Crystal & Space group & System & Theory & Result \\
\hline
(110)-oriented In₈Sn surface & I4/mmm, #139 & t_film = 6.8 Å & DFT (PBEsol) & calculated band gap 0.00 eV \\
(101̄0)-oriented FePt₂ surface & P6̄2m, #189 & t_film = 12.7 Å & r2SCAN+rVV10 & WF 5.13 eV \\